Computed values

With r2SCAN meta-GGA, we obtain for Rb$_{12}$WO$_{6}$ in R$\bar{3}$ a formation energy of -1.21 eV per atom. With r2SCAN+U, we obtain for PbNiO$_{2}$ in C2/c a formation energy of -1.04 eV per atom. Calculations on CeHf$_{3}$O$_{8}$ in P$\bar{1}$ with HSE06 hybrid DFT yield a formation energy of -3.54 eV per atom. Calculations on BiSF in P4/nmm with DFT (PBEsol) yield a formation energy of -1.29 eV per atom. With DFT-LDA, we obtain for Mo$_{4}$TcSiB$_{2}$ in I4/mcm a formation energy of -0.42 eV per atom. With r2SCAN+rVV10, we obtain for As2TeO8 in Cc a formation energy of -1.14 eV per atom. Calculations on CoNi$_{2}$Ga$_{2}$Ge in Cmmm with r2SCAN meta-GGA yield a formation energy of -0.29 eV per atom. Calculations on NbVO$_{5}$ in P4 with r2SCAN+rVV10 yield a formation energy of -2.72 eV per atom. Calculations on Cr$_{3}$Tc$_{2}$C$_{4}$ in R3m with r2SCAN meta-GGA yield a formation energy of 0.06 eV per atom. With r2SCAN meta-GGA, we obtain for V$_{3}$WN$_{4}$ in P$\bar{6}$m2 a formation energy of -1.12 eV per atom. With HSE06 hybrid DFT, we obtain for Ca$_{3}$MgAlCO$_{2}$N in R3m a formation energy of -1.61 eV per atom. Calculations on Gd$_{2}$Y$_{2}$O$_{4}$TeF$_{2}$ in P2$_{1}$/c with r2SCAN meta-GGA yield a formation energy of -3.73 eV per atom. With r2SCAN+rVV10, we obtain for SrSe$_{3}$ in P$\bar{4}$ a formation energy of -1.14 eV per atom. Calculations on Pd$_{7}$Au$_{2}$O$_{10}$ in I4$_{1}$ with r2SCAN meta-GGA yield a formation energy of -0.46 eV per atom. With r2SCAN+rVV10, we obtain for BaSr$_{3}$Ti$_{4}$O$_{12}$ in P4/mmm a formation energy of -3.52 eV per atom. Calculations on Cs$_{4}$Hf$_{3}$O$_{7}$(O$_{2}$) in P$\bar{1}$ with r2SCAN meta-GGA yield a formation energy of -2.68 eV per atom. With r2SCAN+rVV10, we obtain for NaGe$_{2}$Br$_{5}$ in C2 a formation energy of -0.84 eV per atom. Calculations on GaVO$_{3}$ in R$\bar{3}$ with r2SCAN+U yield a formation energy of -2.32 eV per atom. With r2SCAN+rVV10, we obtain for GaAl$_{3}$Te$_{6}$ in P1 a formation energy of -0.48 eV per atom. With r2SCAN meta-GGA, we obtain for WSi$_{2}$O$_{7}$ in Pa$\bar{3}$ a formation energy of -2.69 eV per atom. Calculations on Sr$_{2}$NiZn$_{2}$As$_{3}$ in P6$_{3}$/mmc with r2SCAN meta-GGA yield a formation energy of -0.83 eV per atom. With HSE06 hybrid DFT, we obtain for BaAgTiNbO$_{6}$ in F$\bar{4}$3m a formation energy of -2.57 eV per atom. With r2SCAN+U, we obtain for BaYMn$_{2}$O$_{5}$ in P4/nmm a formation energy of -2.84 eV per atom. Calculations on BaRuGe$_{3}$ in I4mm with r2SCAN meta-GGA yield a formation energy of -0.39 eV per atom.